| formula | symmetry | system | method | Ir Mössbauer ΔE_Q [mm/s] | V_zz at the Ir nucleus [×10²¹ V/m²] | Ir quadrupolar asymmetry parameter η_Q |
|---|---|---|---|---|---|---|
| TiIr | Cmcm | 193Ir Mössbauer spectrum | r²SCAN | 0.60 | 3.90 | 0.13 |